Q: What does r2SCAN on r2SCAN+rVV10 geometries give for a C atom (bonded to 3 H and N; one of 6 alike) of intact adsorbed Al(NMe2)3 on bare Ru(0001) surface (coverage 0.99 per nm²)?
A: The Bader charge of C (ground state) is 0.31 e, the Bader charge of C (with the core hole, counting its charge) is -0.79 e and the adsorbate's gain of Bader electrons with the core hole (which overstates the charge transfer) is 0.54.

Task: estimate the RPBE on rescaled rev-vdW-DF2 geometries result for Si_Co in CoSi2(111) (Si termination, depth 0.7 Å) (remark: the same calculation in rev-vdW-DF2 missed its lab check on pure metals; the thin clean slab is slightly more stable with its upper planes slid).
Answer: substitution energy (Si taken from solid Si, Co returned to ferromagnetic solid Co) 0.94 eV and segregation energy (from the like site 3.8 Å deep, negative if this site is favored) -0.82 eV

Q: What does ωB97X-D3(BJ) give for gaseous Mo(C6H6)(CO)2 (name: (benzene)dicarbonylmolybdenum)?
A: The zero-point energy is 3.262 eV.

Task: estimate the transition-state theory on HSE06-D3(BJ)//r2SCAN+rVV10 result for Mo(C6H6)2 adsorbed on a full inhibitor layer of acetylacetone (enol) (bound by Hacac + OH* → C5H7O2* + H2O; 3.6 per nm²), less one molecule per cell, on amorphous Al2O3 with 7.2 OH/nm² (1.11 nm² cell) (remark: not checked against measurements; a structure isn't fully relaxed; one patch of a glass that a learned potential made; the slab has a lower form; with estimated vibrations).
Answer: Arrhenius activation energy of molecular desorption (250 °C) 0.47 eV, log10 of the rate constant of molecular desorption in s⁻¹ (150 °C) 10.8, log10 of the rate constant of molecular desorption in s⁻¹ (250 °C) 11.9 and log10 of the rate constant of molecular desorption in s⁻¹ (350 °C) 12.6

Q: What does PBEsol ΔSCF on r2SCAN+rVV10 geometries give for a Mo atom (bonded to 2 O and 2 Cl, and to 2 O of the surface) of intact adsorbed MoO2Cl2 on hydroxylated m-ZrO2(-111) at a bridging OH coverage of 4.5 nm⁻² (coverage 0.75 per nm²) (remark: its lab check passed, but had no case like this; its calibration, in a metal, may not carry over; a bond of the surface opens; less sure, as electrons probably drifted into a level that the hole pulls down; functionals disagree widely; less sure for a transition metal in a compound)?
A: The core-level Mo 3d5/2 binding energy (from the vacuum level of the adsorbate-free surface, calibrated to one measured line) is 236.87 eV.

Task: estimate the HSE06 result for the point defect Mg_Ti in antiferrodistortive strontium titanate (charge -1, spin 1/2, about C1 symmetry, nucleus: Sr with 12 O at 2.61 to 2.92 Å, 2.61 Å from the atom with the most spin) (remark: this charge is never the stable one; some of the distortion may be the host's own).
Answer: quadrupole coupling eQVzz/h of ⁸⁷Sr 13.1 MHz, field-gradient asymmetry η 0.87, net spin on the atom (in its Voronoi cell) -0.004 electrons, net s spin on the atom (in its PAW sphere) -0.003 electrons and net d spin on the atom (in its PAW sphere) -0.003 electrons

Task: estimate the HSE06 result for the B_Si-N_O complex in alpha-quartz silica (charge +1, spin 1/2, about C1 symmetry, nucleus: O with 2 Si at 1.60 to 1.64 Å, 2.88 Å from the atom with the most spin).
Answer: principal ¹⁷O hyperfine value (smallest in size) -1.19 MHz, principal ¹⁷O hyperfine value (middle in size) -1.38 MHz, principal ¹⁷O hyperfine value (largest in size) -5.16 MHz and core-polarization part of the isotropic ¹⁷O hyperfine coupling 0.83 MHz

Task: estimate the rev-vdW-DF2 result for Co(0001) with adsorbed SiHC(CH3)(NCH3)2 (remark: some starts fell apart, so it may be short-lived).
Answer: Si-H bond length within the adsorbate 1.68 Å

Q: What does LC-ωPBE-D3(BJ)/SMD//B3LYP-D4 give for bond-breaking attack by aqueous HF, with H3O⁺ present, on the Ti–O bond of the Ti-silicate model cluster Ti(OH)3–OSi(OH)3 (3 further explicit waters, etchant at 1 mol/L, its parts already together, a path on which the metal first binds the new group) (remark: this method missed its lab check; the metal has fewer neighbors than in many solids, so may react far more easily than its film; the metal may hold too few waters; ωB97M-V's barriers on metals are below measured ones; forms with a further bridge, which can be much lower, were left out)?
A: The Gibbs energy barrier at 25 °C (largest rise from the reactants or any minimum reached first) is 35.9 kJ/mol and the log10 of the Eyring rate per bond in s⁻¹ (25 °C, 1 mol/L of preassociated etchant) is 6.5.

Task: estimate the TASK on r2SCAN geometries result for InGaZnO4 (R3m) with Lu on 11.1% of the In sites (1.4×10²¹ cm⁻³) (crystal with Ga and Zn in separate layers, periodic array of neutral dopants, at the undoped r2SCAN lattice, no spin-orbit coupling) (remark: the same calculation in HSE06 missed its lab check).
Answer: computed change in the band gap on doping (between the host-like band edges) 0.131 eV

Q: What does optB88-vdW//rev-vdW-DF2 give for the elementary step Rh(C2H5)(PF3)2* + * → Rh(C2H4)(PF3)2* + H* on Rh(111) (remark: this method puts whole depositions too far uphill)?
A: The reaction energy (each species adsorbed separately) is -0.19 eV.

Q: What does r2SCAN+rVV10 give for a C atom (in C6H18HfN3; bonded to 3 H and N; C-N 1.45 Å; one of 5 alike) of the adsorbed product of the step O-H* + Hf(NMe2)4 → O-Hf(NMe2)3* + HNMe2 on amorphous InGaZnO4 with 6.9 OH groups/nm² (coverage 0.86 per nm²) (remark: one small patch, and a learned potential made the glass; the surface is metastable, as it has a lower form; the product may have lower forms)?
A: The shortest bond length C-H is 1.09 Å, the longest bond length C-H is 1.11 Å and the height above the adsorbate-free surface's top heavy atom is 0.0 Å.